DFT results

Pmc21 MgZnO2 doped with 2.6×10^21 cm^-3 Sb on Zn sites (12.5% substitution), ordered alloy, periodic neutral dopants, undoped r2SCAN lattice, site symmetry m, no SOC
functional: HSE06 on r2SCAN geometries
remark: not checked against measurements; the host is distorted throughout the cell; another form is close in energy, and other methods may prefer it
mean energy of the minority-spin Sb p level in the conduction band (above the valence band edge): 5.83 eV
bottom of the minority-spin Sb p level in the conduction band (above the valence band edge): 4.85 eV
top of the minority-spin Sb p level in the conduction band (above the valence band edge): 6.84 eV
filling of the minority-spin Sb p level in the conduction band: 0.0 %
share on Sb of the minority-spin Sb p level in the conduction band: 43 %